Within r2SCAN+rVV10, RbAg2IBr2 (space group P21/m) is found to have a volume of 32 Å³/atom.
PtSe2Cl2 (space group #12) was studied in r2SCAN+rVV10, where its volume equals 23 Å³/atom.
Within r2SCAN meta-GGA, SnIrLa4 (space group #15) is found to have a mean Bader charge (La) of 1.02 e, a mean Bader charge (Ir) of -2.34 e and a mean Bader charge (Sn) of -1.76 e.
Within r2SCAN+rVV10, UScTe3 (space group #63) is found to have a mean Bader charge (Sc) of 1.67 e, a mean Bader charge (U) of 1.69 e and a mean Bader charge (Te) of -1.12 e.
Sn2MgScBa (space group #119) was studied in r2SCAN meta-GGA, where its nearest neighbours (Mg–Sn) equals 2.94 Å, its nearest neighbours (Sc–Sn) equals 2.94 Å and its nearest neighbours (Ba–Sn) equals 3.76 Å.
Within r2SCAN meta-GGA, the 197Au Mössbauer spectrum of Pd2AuZn (space group Fm-3m) is found to have a quadrupole splitting (Au) of 0.00 mm/s.
Within r2SCAN meta-GGA, Sn3CdCu2S8 (space group #166) is found to have a mean Bader basin volume (Cu) of 15.3 Å³, a mean Bader basin volume (Cd) of 16.9 Å³, a mean Bader basin volume (Sn) of 14.8 Å³ and a mean Bader basin volume (S) of 26.9 Å³.
Within r2SCAN+rVV10, Mo2WSe2S4 (space group #156) is found to have a field gradient Vzz (W) of -14.0 ×10²¹ V/m² and a field gradient's asymmetry (W) of 0.00.
Within r2SCAN meta-GGA, Au3Mn (space group #59) is found to have an elastic constant (C44) of 32.2 GPa, an elastic constant (C55) of 31.2 GPa and an elastic constant (C66) of 21.4 GPa.
Ir2NiMo (space group #59) was studied in r2SCAN meta-GGA, where its calculated band gap with spin-orbit coupling equals 0.00 eV.
Within r2SCAN+rVV10, neodymium monoantimonide (NdSb) (space group #225) (remark: 4f levels left out) is found to have a calculated band gap of 0.0 eV.
Chevrel-phase Mo6SrSe8 was studied in r2SCAN meta-GGA, where its resistivity times mean free path along worst axis equals 70.6 ×10⁻¹⁶ Ω m².
Sc6AuSe5 (space group #12) was studied in r2SCAN meta-GGA, where its plasma frequency equals 2.25 eV, its rms Fermi velocity equals 3.51 ×10⁵ m/s, its resistivity times mean free path equals 35.6 ×10⁻¹⁶ Ω m², its lowest plasma frequency equals 2.15 eV, its highest plasma frequency equals 2.38 eV and its resistivity times mean free path along best axis equals 31.6 ×10⁻¹⁶ Ω m².
SrMgF4 (space group Cmcm) was studied in r2SCAN meta-GGA, where its mean electron mass equals 0.59 m_e.
Within r2SCAN meta-GGA, LiSr2Pt4Ge3 (space group P-4m2) is found to have a wavelength (dip in reflectance) of 420 nm and a reflectance (dip in reflectance) of 37 %.
Within r2SCAN meta-GGA, NbFeNiAl (space group F-43m) is found to have a shear modulus of 96.2 GPa, a Young's modulus of 247 GPa, a Poisson ratio of 0.28, a density of 7.35 g/cm³, a hydrostatic bulk modulus of 190 GPa and a universal anisotropy index of 0.33.
RhClF8 (space group #2) was studied in r2SCAN+rVV10, where its net moment equals 0.0 μB/atom.
InFeZr2 (space group #123) was studied in r2SCAN meta-GGA, where its reflectance (450 nm) equals 52 %, its reflectance (550 nm) equals 54 %, its reflectance (633 nm) equals 54 % and its reflectance (650 nm) equals 54 %.
Within r2SCAN+rVV10, Rb3Ac2PuSe6 (space group C2/m) is found to have an energy of formation of -2.0 eV/atom.
Within r2SCAN meta-GGA, Ca2TlCs2F7 (space group #139) is found to have an energy of formation of -3.4 eV/atom.
Within r2SCAN meta-GGA, Ga2Hf (space group #74) is found to have a resistivity times mean free path along worst axis of 37.0 ×10⁻¹⁶ Ω m².
Co3Al4 (space group R-3m) was studied in r2SCAN meta-GGA, where its resistivity times mean free path along worst axis equals 23.4 ×10⁻¹⁶ Ω m².
La5Si4 (space group #92) was studied in r2SCAN meta-GGA, where its plasma frequency equals 1.15 eV, its rms Fermi velocity equals 1.46 ×10⁵ m/s, its resistivity times mean free path equals 59.0 ×10⁻¹⁶ Ω m², its lowest plasma frequency equals 1.12 eV, its highest plasma frequency equals 1.22 eV and its resistivity times mean free path along best axis equals 54.2 ×10⁻¹⁶ Ω m².
Y3Sr (space group #187) was studied in r2SCAN meta-GGA, where its nearest neighbours (Y–Y) equals 3.56 Å and its nearest neighbours (Sr–Sr) equals 3.75 Å.
Ti2Se9 (space group #2) was studied in r2SCAN+rVV10, where its hole mass (at 21° from a) equals 1.0 m_e, its hole mass (at 21° from [111]) equals 2.3 m_e and its hole mass (at 20° from [01−1]) equals 6.2 m_e.
When Pd2Bi (B8_1, P63/mmc) is measured, the band gap is 0 eV (a metal, no gap). Within r2SCAN meta-GGA, Pd2Bi (space group Cmc21) is found to have a calculated band gap of 0.0 eV.
Na3PdH5 (space group P4/mbm) was studied in HSE06 hybrid DFT, where its calculated least direct gap equals 3.42 eV and its calculated band gap with spin-orbit coupling equals 3.40 eV.
Al2CaTe4 (space group #125) was studied in r2SCAN meta-GGA, where its r2SCAN gap without the coupling equals 1.72 eV.
Within r2SCAN meta-GGA, Zn2Sc6CN (space group #225) is found to have a plasma frequency of 1.78 eV, a rms Fermi velocity of 1.63 ×10⁵ m/s, a resistivity times mean free path of 28.9 ×10⁻¹⁶ Ω m² and a spin polarisation of current of -92 %.
Within r2SCAN+rVV10, Bi2NdRb3S6 (space group #12) is found to have an electrons per atom (filled shells, Rb 4p) of 6.0, a band centre from the valence band top (filled shells, Rb 4p) of -10.32 eV, an electrons per atom (filled shells, Nd 5d) of 1.8, an electrons per atom (filled shells, Bi 6s) of 2.0, a band centre from the valence band top (filled shells, Bi 6s) of -9.47 eV and an electrons per atom (filled shells, Bi 6p) of 2.1.
Within r2SCAN meta-GGA, La3YS4 (space group Cmmm) is found to have a field gradient Vzz (Y) of 0.59 ×10²¹ V/m² and a field gradient's asymmetry (Y) of 0.19.
SnAgSc2 (space group #123) was studied in r2SCAN meta-GGA, where its permittivity at 633 nm (ε1) equals 2.1 and its permittivity at 633 nm (ε2) equals 11.